Relaxed structures from a DFT study of interstitial H at the In core of the Lomer edge dislocation in InP (F-43m)

They can include metastable forms and reference structures, such as a clean host or a free molecule. Learned potentials proposed many of the starting structures, and made any amorphous part.

The defect in the dipole's cell (HIn280P280, charge +1), relaxed in r2SCAN:
561
Lattice="20.6708 -20.9767 -2.0937 20.6722 20.9767 2.0832 0 0 16.707" pbc="T T T"
In 20.652 -18.769 -0.005
P 18.695 -17.204 -0.005
P 22.782 -17.244 -0.006
In 21.249 -12.771 -0.006
In 25.377 -12.796 -0.007
In 17.199 -12.642 -0.004
In 13.127 -12.442 -0.003
P 23.333 -11.257 -0.007
P 27.534 -11.337 -0.007
P 19.274 -11.197 -0.005
P 11.019 -11.088 -0.003
P 15.226 -11.091 -0.004
In 8.949 -6.911 -0.003
In 13.092 -6.917 -0.004
In 17.194 -6.837 -0.007
In 21.216 -6.752 -0.007
In 25.366 -6.739 -0.008
In 29.588 -6.655 -0.008
In 33.803 -6.655 -0.009
P 11.023 -5.531 -0.006
P 6.933 -5.425 -0.001
P 15.116 -5.439 -0.007
P 19.142 -5.244 -0.01
P 23.249 -5.232 -0.008
P 27.424 -5.18 -0.008
P 35.966 -5.18 -0.009
P 31.696 -5.064 -0.009
In 9.647 -1.203 0.012
In 12.394 -1.244 0.014
In 5.68 -0.86 -0.009
In 16.443 -0.941 -0.048
In 1.536 -0.776 -0.003
In 20.536 -0.791 -0.01
In 24.72 -0.744 -0.008
In 38.682 -0.74 -0.011
In 28.984 -0.65 -0.008
In 34.412 -0.648 -0.009
P 20.205 -20.213 2.086
In 23.092 -15.781 2.085
In 18.985 -15.741 2.084
P 25.24 -14.292 2.089
P 21.088 -14.241 2.085
P 17.107 -14.073 2.085
In 19.293 -9.754 2.084
In 23.362 -9.761 2.083
In 27.543 -9.791 2.084
In 11.019 -9.686 2.086
In 15.215 -9.69 2.085
P 8.921 -8.315 2.086
P 13.12 -8.318 2.085
P 17.271 -8.252 2.085
P 25.45 -8.255 2.082
P 21.316 -8.223 2.084
P 29.622 -8.209 2.081
In 11.023 -4.133 2.085
In 7.06 -4.008 2.086
In 14.999 -4.035 2.085
In 18.94 -3.795 2.083
In 23.045 -3.752 2.083
In 27.28 -3.669 2.081
In 36.117 -3.667 2.079
In 31.699 -3.514 2.08
P 9.078 -2.574 2.085
P 12.989 -2.594 2.086
P 5.239 -2.285 2.087
P 16.831 -2.318 2.084
P 20.913 -2.238 2.083
P 25.07 -2.214 2.082
P 38.328 -2.211 2.079
P 29.376 -2.118 2.081
P 34.019 -2.117 2.08
In 14.406 1.645 2.084
In 8.201 2.018 2.087
In 4.095 2.175 2.088
In 18.035 2.157 2.083
In 22.09 2.202 2.083
In 26.135 2.249 2.082
In 37.262 2.25 2.079
H 11.472 2.492 2.085
In 29.926 2.762 2.081
In 33.468 2.762 2.08
P 10.456 3.491 2.086
P 6.274 3.667 2.087
P 15.82 3.685 2.084
P 19.968 3.748 2.083
P 24.032 3.779 2.083
P 27.825 4.08 2.081
P 35.568 4.079 2.08
P 31.697 4.479 2.081
In 8.921 8.036 2.086
In 13.091 8.011 2.085
In 17.321 8.18 2.084
In 21.46 8.208 2.083
In 25.512 8.337 2.082
In 29.584 8.535 2.081
P 11.016 9.604 2.086
P 15.155 9.621 2.085
P 19.37 9.714 2.084
P 23.436 9.781 2.082
P 27.485 9.887 2.082
In 17.353 14.237 2.084
In 21.509 14.235 2.083
In 25.527 14.151 2.082
P 19.47 15.747 2.083
P 23.583 15.747 2.082
In 20.685 -18.766 4.172
P 22.841 -17.257 4.172
P 18.717 -17.207 4.172
In 21.25 -12.77 4.174
In 25.378 -12.793 4.179
In 17.2 -12.642 4.174
In 13.127 -12.442 4.174
P 23.334 -11.256 4.175
P 27.533 -11.331 4.179
P 19.275 -11.197 4.174
P 11.02 -11.088 4.175
P 15.227 -11.091 4.174
In 8.949 -6.911 4.175
In 13.092 -6.917 4.174
In 17.195 -6.837 4.176
In 21.216 -6.752 4.174
In 25.367 -6.739 4.172
In 29.589 -6.655 4.171
In 33.803 -6.655 4.169
P 11.023 -5.531 4.177
P 6.933 -5.425 4.173
P 15.116 -5.438 4.178
P 19.142 -5.244 4.177
P 23.25 -5.232 4.173
P 27.425 -5.18 4.171
P 35.967 -5.18 4.168
P 31.696 -5.064 4.169
In 9.647 -1.202 4.158
In 12.394 -1.243 4.157
In 5.68 -0.86 4.183
In 16.443 -0.941 4.216
In 1.536 -0.776 4.179
In 20.536 -0.79 4.176
In 24.72 -0.744 4.172
In 38.682 -0.74 4.168
In 28.984 -0.65 4.17
In 34.413 -0.648 4.169
P 7.885 0.6 4.185
P 3.714 0.728 4.181
P 18.353 0.712 4.184
P 22.525 0.762 4.176
P 26.722 0.828 4.172
P 36.674 0.828 4.168
P 30.581 1.38 4.169
P 32.812 1.38 4.169
In 6.596 5.121 4.192
In 15.404 5.116 4.212
In 19.61 5.201 4.181
In 23.725 5.238 4.173
In 27.701 5.512 4.17
In 35.683 5.512 4.169
In 31.692 5.831 4.169
P 13.112 6.427 4.168
P 8.854 6.492 4.196
P 17.445 6.672 4.175
P 21.617 6.736 4.174
P 25.604 6.904 4.171
P 29.589 7.143 4.17
P 33.794 7.144 4.169
In 11.02 11.169 4.177
In 15.164 11.177 4.173
In 19.352 11.218 4.173
In 23.422 11.228 4.171
In 27.498 11.29 4.17
P 17.26 12.715 4.172
P 25.445 12.73 4.17
P 13.092 12.766 4.174
P 21.399 12.757 4.171
In 19.686 17.232 4.172
In 23.803 17.207 4.171
P 21.818 18.749 4.171
P 14.225 0.506 4.281
In 10.936 4.891 4.271
P 9.075 -2.558 6.249
P 20.219 -20.21 6.261
In 23.112 -15.783 6.26
In 18.994 -15.742 6.26
P 25.271 -14.311 6.259
P 21.103 -14.248 6.26
P 17.113 -14.077 6.261
In 19.294 -9.754 6.263
In 23.363 -9.759 6.264
In 27.544 -9.789 6.267
In 11.019 -9.686 6.263
In 15.214 -9.69 6.263
P 8.922 -8.315 6.264
P 13.119 -8.318 6.264
P 17.27 -8.253 6.264
P 25.45 -8.254 6.263
P 21.315 -8.222 6.264
P 29.624 -8.209 6.26
In 11.021 -4.118 6.261
In 7.066 -4.005 6.258
In 14.977 -4.024 6.264
In 18.938 -3.798 6.274
In 23.039 -3.748 6.262
In 27.278 -3.667 6.259
In 36.118 -3.666 6.257
In 31.698 -3.513 6.258
P 12.976 -2.569 6.261
P 5.24 -2.287 6.271
P 16.826 -2.328 6.309
P 20.905 -2.235 6.268
P 25.065 -2.212 6.262
P 38.329 -2.211 6.257
P 29.374 -2.117 6.259
P 34.019 -2.117 6.257
In 8.463 2.004 6.264
In 13.564 2.041 6.284
In 4.183 2.177 6.265
In 17.868 2.17 6.264
In 22.033 2.211 6.26
In 26.115 2.251 6.259
In 37.274 2.252 6.256
In 29.92 2.762 6.257
In 33.469 2.762 6.257
P 11.015 3.201 6.262
P 6.433 3.614 6.266
P 15.615 3.61 6.272
P 19.873 3.718 6.262
P 23.998 3.771 6.26
P 27.814 4.077 6.258
P 35.574 4.077 6.257
P 31.694 4.476 6.257
In 8.916 8.042 6.286
In 13.098 8.009 6.264
In 17.326 8.181 6.266
In 21.462 8.21 6.263
In 25.513 8.337 6.26
In 29.585 8.535 6.259
P 11.018 9.603 6.264
P 15.159 9.622 6.26
P 19.373 9.717 6.262
P 23.438 9.783 6.26
P 27.486 9.887 6.259
In 17.353 14.236 6.261
In 21.509 14.235 6.26
In 25.527 14.151 6.258
P 19.47 15.747 6.261
P 23.583 15.747 6.26
In 20.692 -18.764 8.348
P 22.85 -17.259 8.347
P 18.722 -17.208 8.348
In 21.257 -12.774 8.348
In 25.392 -12.803 8.347
In 17.202 -12.644 8.349
P 27.552 -11.35 8.346
P 23.344 -11.265 8.347
P 19.279 -11.201 8.349
P 15.228 -11.094 8.35
In 25.362 -6.733 8.348
In 29.589 -6.653 8.347
In 33.804 -6.655 8.346
P 11.02 -5.523 8.35
P 6.934 -5.421 8.347
P 27.423 -5.178 8.348
P 35.968 -5.179 8.345
P 31.696 -5.063 8.346
In 9.646 -1.221 8.348
In 20.492 -0.773 8.349
In 24.699 -0.738 8.348
In 38.691 -0.737 8.344
In 28.976 -0.647 8.346
In 34.415 -0.647 8.345
P 22.495 0.765 8.349
P 26.708 0.829 8.348
P 36.68 0.829 8.344
P 30.578 1.38 8.346
P 32.81 1.38 8.345
In 23.721 5.237 8.349
In 27.699 5.511 8.346
In 35.687 5.511 8.345
In 31.693 5.83 8.345
P 17.442 6.665 8.35
P 21.611 6.73 8.349
P 25.601 6.902 8.347
P 29.589 7.141 8.346
P 33.796 7.141 8.345
In 23.423 11.229 8.349
In 27.499 11.29 8.348
P 17.261 12.716 8.35
P 25.446 12.731 8.347
P 21.401 12.758 8.349
In 19.687 17.232 8.35
In 13.127 -12.444 8.35
P 11.019 -11.09 8.35
In 8.95 -6.908 8.351
In 13.086 -6.913 8.351
In 17.186 -6.833 8.351
In 21.212 -6.749 8.354
P 15.108 -5.435 8.354
P 19.136 -5.244 8.363
P 23.243 -5.228 8.351
In 12.384 -1.222 8.35
In 1.553 -0.771 8.354
In 5.708 -0.848 8.354
In 16.327 -0.846 8.357
P 7.924 0.616 8.354
P 14.107 0.617 8.351
P 3.739 0.735 8.354
P 18.301 0.73 8.353
In 11.019 4.806 8.358
In 6.642 5.107 8.355
In 15.398 5.112 8.361
In 19.602 5.195 8.351
P 8.914 6.442 8.35
P 13.124 6.438 8.35
In 11.024 11.168 8.353
In 15.166 11.176 8.35
In 19.353 11.219 8.351
P 13.094 12.766 8.351
In 23.804 17.206 8.35
P 21.82 18.749 8.351
P 20.219 -20.21 10.436
In 23.113 -15.784 10.435
In 18.994 -15.742 10.436
P 25.271 -14.311 10.434
P 21.103 -14.249 10.436
P 17.113 -14.077 10.437
In 19.291 -9.755 10.436
In 23.364 -9.763 10.432
In 27.544 -9.789 10.426
In 11.017 -9.687 10.438
In 15.211 -9.691 10.437
P 8.921 -8.313 10.439
P 13.116 -8.319 10.438
P 17.267 -8.254 10.437
P 25.45 -8.255 10.431
P 21.316 -8.229 10.435
P 29.624 -8.21 10.433
In 11.021 -4.118 10.439
In 7.061 -4.011 10.44
In 14.976 -4.016 10.439
In 18.904 -3.767 10.437
In 23.026 -3.742 10.436
In 27.271 -3.664 10.435
In 36.12 -3.665 10.433
In 31.696 -3.512 10.434
P 9.068 -2.569 10.439
P 12.974 -2.567 10.439
P 5.247 -2.28 10.441
P 16.79 -2.283 10.438
P 20.889 -2.225 10.437
P 25.055 -2.209 10.436
P 38.333 -2.209 10.432
P 29.37 -2.116 10.435
P 34.02 -2.116 10.433
In 8.489 2.009 10.44
In 13.536 2.012 10.438
In 4.197 2.181 10.441
In 17.843 2.183 10.437
In 22.023 2.213 10.436
In 26.11 2.252 10.436
In 37.277 2.252 10.432
In 29.918 2.762 10.434
In 33.469 2.762 10.434
P 11.017 3.204 10.439
P 6.448 3.612 10.44
P 15.589 3.607 10.438
P 19.863 3.717 10.437
P 23.992 3.769 10.436
P 27.812 4.076 10.434
P 35.575 4.076 10.433
P 31.693 4.476 10.434
In 8.941 8.008 10.44
In 13.1 8.011 10.439
In 17.325 8.176 10.438
In 21.46 8.207 10.437
In 25.512 8.336 10.435
In 29.584 8.534 10.434
P 11.021 9.601 10.439
P 15.162 9.623 10.438
P 19.372 9.714 10.437
P 23.436 9.78 10.436
P 27.485 9.886 10.435
In 17.353 14.236 10.438
In 21.51 14.236 10.438
In 25.53 14.153 10.434
P 19.471 15.747 10.438
P 23.584 15.747 10.438
In 20.685 -18.766 12.525
P 22.841 -17.258 12.523
P 18.717 -17.208 12.525
In 21.25 -12.771 12.522
In 25.378 -12.794 12.515
In 17.199 -12.643 12.525
In 13.126 -12.443 12.526
P 23.334 -11.258 12.521
P 27.533 -11.332 12.514
P 19.274 -11.199 12.524
P 11.019 -11.089 12.527
P 15.226 -11.093 12.525
In 8.949 -6.908 12.528
In 13.087 -6.914 12.525
In 17.186 -6.835 12.524
In 21.213 -6.752 12.519
In 25.364 -6.738 12.521
In 29.587 -6.655 12.521
In 33.803 -6.655 12.521
P 11.02 -5.524 12.528
P 6.934 -5.423 12.532
P 15.108 -5.436 12.523
P 19.137 -5.246 12.511
P 23.245 -5.232 12.521
P 27.422 -5.179 12.521
P 35.967 -5.18 12.521
P 31.695 -5.064 12.521
In 9.646 -1.221 12.529
In 12.384 -1.222 12.529
In 1.553 -0.771 12.529
In 5.708 -0.848 12.528
In 16.327 -0.846 12.518
In 20.492 -0.774 12.524
In 24.699 -0.738 12.524
In 38.691 -0.737 12.52
In 28.976 -0.647 12.523
In 34.415 -0.646 12.521
P 7.924 0.616 12.526
P 14.107 0.617 12.525
P 3.739 0.735 12.528
P 18.301 0.73 12.521
P 22.495 0.765 12.524
P 26.708 0.829 12.524
P 36.68 0.829 12.52
P 30.578 1.38 12.522
P 32.81 1.38 12.522
In 11.019 4.806 12.52
In 6.642 5.107 12.525
In 15.398 5.112 12.515
In 19.602 5.195 12.523
In 23.721 5.237 12.524
In 27.699 5.511 12.522
In 35.686 5.511 12.521
In 31.693 5.83 12.522
P 8.914 6.442 12.529
P 13.124 6.438 12.527
P 17.442 6.665 12.526
P 21.611 6.73 12.525
P 25.601 6.902 12.523
P 29.589 7.141 12.523
P 33.796 7.141 12.521
In 11.024 11.168 12.526
In 15.165 11.176 12.526
In 19.353 11.218 12.524
In 23.424 11.23 12.522
In 27.499 11.291 12.522
P 17.261 12.715 12.527
P 25.447 12.733 12.523
P 13.094 12.765 12.527
P 21.4 12.757 12.524
In 19.691 17.234 12.526
In 23.809 17.211 12.525
P 21.825 18.753 12.525
P 20.205 -20.213 14.611
In 23.092 -15.781 14.61
In 18.985 -15.741 14.613
P 25.241 -14.293 14.606
P 21.088 -14.242 14.611
P 17.107 -14.074 14.614
In 19.293 -9.755 14.612
In 23.361 -9.76 14.61
In 27.543 -9.791 14.608
In 11.019 -9.686 14.615
In 15.213 -9.691 14.613
P 8.921 -8.315 14.616
P 13.119 -8.318 14.614
P 17.27 -8.254 14.612
P 25.449 -8.255 14.61
P 21.314 -8.223 14.61
P 29.621 -8.209 14.61
In 11.021 -4.119 14.617
In 7.066 -4.005 14.621
In 14.977 -4.025 14.613
In 18.938 -3.799 14.599
In 23.04 -3.75 14.61
In 27.277 -3.668 14.61
In 36.118 -3.666 14.609
In 31.697 -3.513 14.61
P 9.075 -2.559 14.628
P 12.977 -2.57 14.617
P 5.24 -2.287 14.61
P 16.827 -2.329 14.566
P 20.906 -2.236 14.605
P 25.065 -2.213 14.609
P 38.329 -2.211 14.607
P 29.374 -2.118 14.61
P 34.019 -2.117 14.609
In 8.463 2.004 14.616
In 13.564 2.041 14.592
In 4.183 2.177 14.618
In 17.868 2.17 14.61
In 22.033 2.211 14.612
In 26.115 2.251 14.612
In 37.274 2.252 14.609
In 29.919 2.762 14.611
In 33.469 2.763 14.61
P 11.015 3.201 14.617
P 6.433 3.614 14.614
P 15.615 3.61 14.604
P 19.873 3.718 14.613
P 23.998 3.771 14.612
P 27.814 4.077 14.611
P 35.574 4.077 14.61
P 31.694 4.476 14.611
In 8.916 8.041 14.594
In 13.098 8.008 14.613
In 17.326 8.181 14.61
In 21.463 8.211 14.61
In 25.513 8.337 14.61
In 29.584 8.535 14.61
P 11.018 9.602 14.615
P 15.159 9.622 14.616
P 19.373 9.716 14.613
P 23.438 9.783 14.611
P 27.486 9.887 14.611
In 17.353 14.236 14.614
In 21.509 14.234 14.612
In 25.529 14.152 14.613
P 19.471 15.746 14.613
P 23.583 15.746 14.611
P 14.225 0.505 16.595
In 10.936 4.891 16.607
P 7.884 0.6 16.695
P 3.714 0.728 16.701
P 18.353 0.711 16.689
P 22.525 0.761 16.696
P 26.722 0.828 16.699
P 36.674 0.828 16.696
P 30.58 1.38 16.699
P 32.812 1.38 16.698
In 6.596 5.12 16.689
In 15.404 5.116 16.664
In 19.61 5.201 16.692
In 23.725 5.238 16.7
In 27.701 5.512 16.699
In 35.682 5.512 16.698
In 31.692 5.831 16.699
P 13.112 6.426 16.709
P 8.854 6.492 16.683
P 17.445 6.672 16.7
P 21.617 6.736 16.699
P 25.604 6.904 16.699
P 29.589 7.143 16.699
P 33.794 7.143 16.698
In 11.02 11.169 16.701
In 15.164 11.177 16.703
In 19.352 11.218 16.702
In 23.422 11.228 16.701
In 27.498 11.29 16.7
P 17.26 12.715 16.703
P 25.445 12.73 16.701
P 13.092 12.765 16.703
P 21.399 12.757 16.701
In 19.687 17.232 16.701
In 23.804 17.206 16.698
P 21.82 18.749 16.698
